First-principles data

crystal; system; method; remark; result
ZnEt2 adsorbed on α-cristobalite SiO2(101) with 2.4 OSiMe3 and 2.4 OH per nm²; coverage 0.61 per nm², intact; r²SCAN+rVV10; "distant slab atoms move, so it may depend on the cell's size; one of several forms of this termination"; "net atoms-in-molecules (Bader) charge on the adsorbate 0.02 e; ΔE_vac on adsorption 0.15 eV"
WOCl₄ adsorbed on the hydroxylated (0001) surface of α-Al₂O₃, with 15.3 bridging OH groups per nm²; coverage 0.73 per nm², intact; r²SCAN+rVV10; a bond of the surface opens; "net atoms-in-molecules (Bader) charge on the adsorbate -0.26 e; ΔE_vac on adsorption 1.44 eV"
HCOOH on Si(110) whose top Si atoms each carry one H; coverage 0.80 per nm², intact; r²SCAN+rVV10; at best metastable, as a reacted form is lower in r2SCAN+rVV10; "net atoms-in-molecules (Bader) charge on the adsorbate -0.02 e; ΔE_vac on adsorption -0.05 eV"
CHOH on Al/Sc-terminated Al₃Sc(111); -; rev-vdW-DF2; -; "net QTAIM charge on the adsorbate -1.39 e; work function change upon adsorption at one adsorbate per 1.16 nm² -0.28 eV; highest unscaled harmonic adsorbate frequency ω_max 3555 cm-1"
HF adsorbed on bare NiSi(010), in the setting Pnma, whose b is the shortest axis; coverage 0.89 per nm², intact; r²SCAN+rVV10; "the thin slab distorts; the surface is metastable, as it has a lower form; at best metastable, as a reacted form is lower in r2SCAN+rVV10"; "net atoms-in-molecules (Bader) charge on the adsorbate -0.07 e; change in work function on adsorption (ΔΦ) 0.04 eV"
Rh(acac) adsorbed on Rh(111) precovered with 2.5 I per nm²; 1.57 nm² cell, acac: acetylacetonate; rev-vdW-DF2; -; "net QTAIM charge on the adsorbate -0.17 e; ΔΦ_ads -0.31 eV; highest unscaled harmonic adsorbate frequency ω_max 3033 cm-1"
SiH₄/Ru(0001) with 2.5 acac nm⁻² preadsorbed; 1.59 nm² cell, acac: acetylacetonate; rev-vdW-DF2; "an adsorbed state may be short-lived; only a state on top of the layer, and a chemisorbed one may have been missed; it may split as it lands"; "net QTAIM charge on the adsorbate 0.01 e; ΔΦ_ads 0.09 eV; highest unscaled harmonic adsorbate frequency ω_max 2193 cm-1"
single-atom O adsorbate on the mixed Al+Ir termination of IrAl(110); -; rev-vdW-DF2; -; "net QTAIM charge on the adsorbate -1.44 e; work function change upon adsorption at one adsorbate per 1.02 nm² 0.05 eV; highest unscaled harmonic adsorbate frequency ω_max 493 cm-1"